DFT results

In8Pd6Li (110) surface in Pm-3m | r2SCAN | surface energy 0.77 J/m2
Ni5B3 (001) surface in I4/mcm, NM calculation | r2SCAN | surface energy 2.28 J/m2
Mn2NiTe4 (310) surface in Fd-3m | r2SCAN | surface energy 0.40 J/m2
Co4Nb4Si7 (501) surface in I4/mmm, NM calculation | r2SCAN | surface energy 2.45 J/m2
Hf3InN in Pm-3m, (111) surface | r2SCAN | surface energy 1.53 J/m2
rock-salt PaN (111) surface | r2SCAN | surface energy 2.23 J/m2
Nb2Cd2O7 (111) surface in Fd-3m | r2SCAN | surface energy 1.19 J/m2
IrNiZr (121) surface in Imma, NM calculation | r2SCAN | surface energy 2.28 J/m2
stillwellite-type NdSiBO5 (10-10) surface in P3_1 | r2SCAN | surface energy 1.16 J/m2
Y2GaAs in Cmcm, (010) surface | r2SCAN | surface energy 0.81 J/m2
CdCu2O4 (110) surface in I4_1/a | r2SCAN+U (remark: may be polar) | surface energy 1.47 J/m2
Ir3Fe13 (100) surface in P4/mmm | r2SCAN | surface energy 2.68 J/m2
HfK2Te3 (131) surface in C2/m | r2SCAN | surface energy 0.20 J/m2
GeO2 (101) surface in I-42d | r2SCAN (remark: may be polar) | surface energy 2.05 J/m2
SnZnAsP (22-1) surface in Cc | r2SCAN+rVV10 | surface energy 0.97 J/m2
Zn2V3TiC2 (0001) surface in P3m1 | r2SCAN | surface energy 1.74 J/m2